- amorphous InGaZnO4 of low density (5.53 g/cm³), 23 O atoms (those within 4 Å of the defect) at an O vacancy holding two H (charge 0; as two H on metals; the missing O was bonded to 3 In and 1 Ga; nearest metals Ga at 1.9 Å, In at 2.3 Å, In at 2.4 Å, In at 2.8 Å and In at 3.6 Å): r2SCAN (remark: not checked against measurements; a learned potential made the glass; includes a lasting rearrangement of the glass) average O 1s XPS binding-energy shift (initial-state approximation, referenced to the same atoms without the defect) -0.07 eV